Calculated properties

intermetallic CeNiAl4(100) surface in Cmcm, top layer CeNiAl4, then CeNiAl4 | r²SCAN | tensile surface stress averaged over directions 1.7 N/m
YCo2Si in Cmcm, (001) surface, ending in YCo2Si over YCo2Si | r²SCAN | tensile surface stress averaged over directions 1.1 N/m